PET-OMat-S (machine-learned potential) predicts that VCuO4 [Imma] (+2% axial strain in the [001] direction) has a volume of 12.0 Å³/atom.